{"compound": "Si(100)-(2×1), with one H on each dimer atom", "system": "one impact of a neutral 50 eV Ar atom, incident along the normal, on a line that passes 1.92 Å from Si 1.2 Å below the top and 0.14 Å from Si 2.5 Å below the top, slab at 0 K, depths below the host's highest atom, negative above it", "method": "r2SCAN molecular dynamics", "remark": "one trajectory, not a mean", "change in potential energy ΔU at t = 0.8 fs [eV]": -0.01, "change in potential energy ΔU at t = 5 fs [eV]": 0.03, "change in potential energy ΔU at t = 9.2 fs [eV]": 0.21, "change in potential energy ΔU at t = 13.4 fs [eV]": 0.85, "change in potential energy ΔU at t = 17.7 fs [eV]": 3.11, "change in potential energy ΔU at t = 22.1 fs [eV]": 8.79}
{"compound": "α-cristobalite SiO2(101) with 4.9 single silanols per nm², then modified (added HCl: 3.7 per nm²)", "system": "recoil ejection of HCl from the surface, kick along the outward normal to the group HCl as a whole, which has no covalent bonds to the surface and whose Cl is outermost, 1.63 nm² cell at 0 K, one trajectory after a recoil of 0.7592 eV", "method": "r2SCAN molecular dynamics", "change in potential energy ΔU at t = 26.8 fs [eV]": 0.08, "change in potential energy ΔU at t = 55.3 fs [eV]": 0.21, "change in potential energy ΔU at t = 86.8 fs [eV]": 0.31, "change in potential energy ΔU at t = 124.3 fs [eV]": 0.38, "change in potential energy ΔU at t = 169.3 fs [eV]": 0.42, "change in potential energy ΔU at t = 221.8 fs [eV]": 0.44}